{"formula": "anatase-type O₂Zr", "xc": "GGA-PBEsol", "energy per atom referenced to the P42/nmc structure [meV/atom]": 25.44}